Computed values

RPBE run on Ir self-diffusion along the Σ3 (111)[1-10] symmetric tilt grain boundary in fcc Ir (remark: the same calculation in r2SCAN missed its lab check) finished: formation energy of the Ir vacancy = 1.30 eV, formation energy of the Ir self-interstitial = 8.37 eV